DFT results

Q: What does DFT-r2SCAN give for RbLi2AlF6 [Immm]?
A: The volume is 12.8 Å³/atom.

Q: What does DFT-r2SCAN give for ScW4Al8 [I4/mmm]?
A: The density is 7.51 g/cm³, the energy above competing phases is 120 meV/atom, the cohesive energy is 5.11 eV/atom and the states at Fermi level is 0.50 per eV per atom.